Simulation summary

[HSE06 (partly with r²SCAN force constants) + T-matrix and Boltzmann transport] 4H-SiC (P63mc), Rh on Si's site, 4H polytype, hexagonal (h) Si site, charge +1, no free-carrier scattering, averaged over directions (remark: the same calculation in r2SCAN missed its lab check on dopants that give free carriers; the defect's scattering is probably a little low; rough, as it's largely extrapolated to long waves; from a small supercell, whose images affect the defect strongly): κ_L at 300 K with 1 × 10²¹ defects/cm³ = 64.5 W/(m K)
[PBEsol (partly with r²SCAN force constants) + T-matrix and Boltzmann transport] wurtzite AlN (P63mc), Pd on Al's site, neutral, 3 unpaired electrons, 1e20 defects/cm³, averaged over directions (remark: the same calculation in r2SCAN missed its lab check; leaves out scattering by the defect's spin or reorientation): lattice thermal conductivity κ_L at 300 K for a boundary mean free path of 20 nm = 28.1 W/(m K), lattice thermal conductivity κ_L at 300 K for a boundary mean free path of 100 nm = 57.6 W/(m K), lattice thermal conductivity κ_L at 300 K for a boundary mean free path of 1000 nm = 87.3 W/(m K)